compound & symmetry & system & functional & remark & result \\
\hline
Pt$_2$Se$_6$Zr & C2/m & -1.2% biaxial strain parallel to (001) & rev-vdW-DF2 & doubtful: the gap is so narrow that the bands may be inverted & hole eff. mass (directional harmonic avg.) 0.477 m_e \\
Hf$_3$S$_5$Se & Cm & +0.75% [010]/[100] shear strain & rev-vdW-DF2 & - & hole eff. mass (directional harmonic avg.) 0.327 m_e; elastic strain energy 0.095 meV atom⁻¹; τ 0.183 GPa \\